DFT results

We ran optB88-vdW//rev-vdW-DF2 on H–I bond scission in adsorbed HI to give adatoms on fluorine-precovered Mo(110) (10.7 F atoms/nm²) (1.12 nm² cell) (remark: the same calculation in rev-vdW-DF2 missed its lab check on clean surfaces' barriers; the layer has a lower arrangement that the search missed; the layer rearranges into a higher form than its reference, and a lower one may exist; the saddle is mainly another motion than the bond's breaking; the clean surface's value is doubtful; the top lies below the separated reactants or products) and found that its ΔE$_{TS}$ relative to the clean surface (gas-phase reference for both) is 0.23 eV.
We ran RPBE//rev-vdW-DF2 on the reaction Ir(CH2CHCHCH2)(Cp)* → Ir(CH2CHCHCH2)* + (Cp)* on Ir(211) precovered with 7.7 NH per nm² (1.82 nm² cell) (remark: the clean surface was searched harder than the layer; the clean surface's value is doubtful) and found that its ΔE$_{TS}$ relative to the clean surface (gas-phase reference for both) is 4.59 eV.